Simulation summary

formula; case; functional; remark; result
anatase TiO₂ supercell of 16 formula units with 1 In and 1 V substituting for Ti; space group P1, lowest-energy configuration sampled, fully relaxed at zero pressure, a ≤ b in the parent anatase frame, single domain, strain held fixed, 0 K; r2SCAN+rVV10 with PBEsol's Born charges and ε∞; "this method missed its lab check; the cell is polar, so this may be a frozen ferroelectric's response"; "permittivity between fields of ±1 MV/cm (along a) 67.5; polarization induced by 1 MV/cm (along a, in the stiffer sense) 5.83 μC/cm²; energy density stored at 1 MV/cm (along a, in the stiffer sense) 2.58 J/cm³; polarization induced by 1 MV/cm (along a, in the softer sense) 5.95 μC/cm²; energy density stored at 1 MV/cm (along a, in the softer sense) 2.67 J/cm³"
a single Pt adatom on bare RuO2(110); unreacted with the surface; PBEsol; "the same calculation in r2SCAN+rVV10 missed its lab check; the program warned about an electronic state; the slab's magnetism may be an artefact"; binding energy against the free atom (positive if bound) 3.68 eV
a bilayer of GaSe-type GaInSe2 (Se-Ga-In-Se from the bottom) on GaSe-type GaInSe2 (Se-In-Ga-Se from the bottom) in AbbA BccB stacking; sites lettered from the bottom, anions in capitals; r2SCAN+rVV10; not checked against measurements; "valence band maximum relative to the vacuum above (at 0.14 of the way from Γ to K) -5.987 eV; share of the valence band maximum on layer 1 from the bottom 49 %; share of the valence band maximum on layer 2 from the bottom 51 %; conduction band minimum relative to the vacuum above (at Γ) -4.476 eV; share of the conduction band minimum on layer 1 from the bottom 49 %; share of the conduction band minimum on layer 2 from the bottom 51 %"
rearranged form of amorphous Si3N4 with NH2 and NH; one impact of a neutral 25 eV He atom, incident along the normal, on a line that passes 1.12 Å from N 4.2 Å below the top and 0.41 Å from Si 5.2 Å below the top, slab at 0 K, depths below the host's highest atom, negative above it; r2SCAN molecular dynamics; "the pseudopotentials make the closest collision's repulsion too low; one trajectory, not a mean; a learned potential made the glass"; "kinetic energy of the slab (at 11.7 fs) 0.02 eV; kinetic energy of the slab (at 13.7 fs) 0.27 eV; kinetic energy of the slab (at 17 fs) 2.04 eV; kinetic energy of the slab (at 21.9 fs) 4.66 eV; kinetic energy of the slab (at 31.2 fs) 3.64 eV; kinetic energy of the slab (at 44 fs) 5.09 eV"
aluminum atom replacing tin in a free-standing SnO monolayer; -; r2SCAN+rVV10; such values missed their lab check; "transition level above valence band (+1/0) 2.12 eV; transition level below conduction band (+1/0) 1.30 eV; transition level relative to the vacuum level (+1/0) -3.73 eV"
c-indium oxide; Au_In center, 6-fold O-coordinated In site, mean distance 2.18 Å, total magnetic moment 0 μB for q = +2 and 1 μB for q = +1; HSE06; "one charge is never the lowest (negative U); the carrier changes its orbital on the way; from an extrapolated curve; such barriers missed their lab check, and real ones can be far lower"; classical capture barrier from the configuration-coordinate curves (electron capture at charge +2) 0.00 eV
N_O defect near the interface between amorphous Al₂O₃ and the amorphous In₃GaZn₂O₈ beneath it; 0.1 Å into the amorphous In3GaZn2O8 from interface 1, at a site bonded to 1 Al + 1 Ga + 1 In, Fermi level at the VBM of amorphous In3GaZn2O8, against N2 molecules and O2 molecules; HSE06; "one site in one model; not checked against measurements"; "formation energy (charge 0) 4.83 eV; formation energy (charge -1) 6.45 eV"
hydroxylated α-Al2O3(0001), with 15.3 bridging OH per nm²; "band of the bend of OH bonded to two Al (the 3rd highest in wavenumber of 3 such; 4 modes per cell) at the reacting site after the step O-H* + (O)2HfCl2* → (O)3HfCl* + HCl (earlier: HfCl4 binds at O-H and loses Cl as HCl, then the grafted group loses Cl as HCl to another O-H), 1.4 nm² cell"; PBEsol; "such values missed their lab check in r2SCAN+rVV10; the product may have lower forms; less sure, as it couples to atoms that were held"; harmonic wavenumber (intensity-weighted mean) 759 cm-1